Computed values

At the DFT-PBEsol level, Si substituting for P (site 2 of 2) in Al3P2As (P21) (1 in 16) (remark: doubtful) shows a net spin moment of the cell of 0.250 μB and a largest spin moment on one atom of 0.050 μB.